First-principles data

At the harmonic transition-state theory on RPBE//rev-vdW-DF2 level, the reaction CCHCO* → CCHC* + O* on Ir(211) shows a decadic logarithm of the forward rate coefficient in s⁻¹ at 200 °C of -8.1, a decadic logarithm of the forward rate coefficient in s⁻¹ at 300 °C of -4.6, a decadic logarithm of the forward rate coefficient in s⁻¹ at 400 °C of -2.1 and a log10 of the reverse rate constant in s⁻¹ at 300 °C, per site at unit coverages of -3.4.